{"compound": "AlNbO4", "space_group": "Cmmm", "method": "SCAN+rVV10", "hole effective mass (harmonic mean over directions) [m_0]": 1.617}
{"compound": "CsRbTeF6", "space_group": "P3", "method": "PBEsol+D3(BJ)", "remark": "doubtful", "hole effective mass (harmonic mean over directions) [m_0]": 6.804}
{"compound": "KVI3", "space_group": "P63/mmc", "method": "r²SCAN", "remark": "not the ground state; doubtful", "hole effective mass (harmonic mean over directions) [m_0]": 4.165}
{"compound": "RbTaO3", "space_group": "Cmmm", "method": "GGA-PBEsol", "remark": "doubtful", "hole effective mass (harmonic mean over directions) [m_0]": 2.172}
{"compound": "Ga2Al2P3Sb", "space_group": "R3m", "method": "r²SCAN", "remark": "doubtful: the gap is so narrow that the bands may be inverted", "hole effective mass (harmonic mean over directions) [m_0]": 0.261}
{"compound": "Cd4PbS4Se", "space_group": "R3m", "method": "GGA-PBEsol", "hole effective mass (harmonic mean over directions) [m_0]": 0.386}
{"compound": "GaAl3SbAs3", "space_group": "Pmm2", "method": "r²SCAN", "remark": "doubtful", "hole effective mass (harmonic mean over directions) [m_0]": 0.330}
{"compound": "Zn2HfTiN4", "space_group": "P2/m", "method": "r²SCAN", "remark": "doubtful: two programs disagree under PBEsol", "hole effective mass (harmonic mean over directions) [m_0]": 0.364}
{"compound": "KLiS", "space_group": "P4/nmm", "method": "LDA", "remark": "doubtful", "hole effective mass (harmonic mean over directions) [m_0]": 1.016}
{"compound": "MgZr2O5", "space_group": "Cmcm", "method": "r2SCAN+rVV10", "remark": "doubtful", "hole effective mass (harmonic mean over directions) [m_0]": 1.191}
{"compound": "CuYGeS4", "space_group": "I-4", "method": "GGA-PBEsol", "hole effective mass (harmonic mean over directions) [m_0]": 1.511, "G_H [GPa]": 21.82, "polycrystalline Young's modulus (Hill) [GPa]": 54.62, "stiffness matrix element C11 [GPa]": 92.50, "stiffness matrix element C12 [GPa]": 32.31}
{"compound": "SrSnSeTe", "space_group": "Pmm2", "method": "GGA-PBEsol", "hole effective mass (harmonic mean over directions) [m_0]": 0.106, "G_H [GPa]": 17.41, "polycrystalline Young's modulus (Hill) [GPa]": 44.86, "Poisson's ratio ν_H in the Hill approximation": 0.288, "longitudinal wave velocity of the polycrystalline aggregate [km s⁻¹]": 3.303}
{"compound": "YScIn2N4", "space_group": "R3m", "method": "MS-PBEl", "hole effective mass (harmonic mean over directions) [m_0]": 0.419}
{"compound": "tricalcium silicate", "space_group": "P-43m", "method": "TM", "remark": "doubtful", "hole effective mass (harmonic mean over directions) [m_0]": 2.498}
{"compound": "Mg3BeSe2Te2", "space_group": "R3m", "method": "LDA+U", "hole effective mass (harmonic mean over directions) [m_0]": 0.463}
{"compound": "Mg2Zn4Se3Te3", "space_group": "P3m1", "method": "r²SCAN", "hole effective mass (harmonic mean over directions) [m_0]": 0.385}
{"compound": "CaAg2SiS4", "space_group": "I222", "method": "MVS", "hole effective mass (harmonic mean over directions) [m_0]": 0.426}
{"compound": "CsNa2Sb", "space_group": "R3m", "method": "revTPSS", "hole effective mass (harmonic mean over directions) [m_0]": 0.511}
{"compound": "β-SrCN2", "space_group": "R-3m", "system": "at 4 GPa", "method": "GGA-PBEsol", "hole effective mass (harmonic mean over directions) [m_0]": 0.806}
{"compound": "Na2HfI6", "space_group": "R-3", "method": "GGA-PBEsol", "hole effective mass (harmonic mean over directions) [m_0]": 0.611}
{"compound": "B2NP", "space_group": "Pmn21", "method": "r²SCAN", "hole effective mass (harmonic mean over directions) [m_0]": 0.349}
{"compound": "SnZnSe2", "space_group": "P63mc", "method": "r2SCAN+rVV10", "hole effective mass (harmonic mean over directions) [m_0]": 0.392}
{"compound": "Sn2ZnO2Cl2", "space_group": "C2/m", "method": "r2SCAN+rVV10", "hole effective mass (harmonic mean over directions) [m_0]": 0.836}
{"compound": "ordered Mg0.5Hg0.5Te", "space_group": "I-42d", "method": "r²SCAN", "hole effective mass (harmonic mean over directions) [m_0]": 0.267}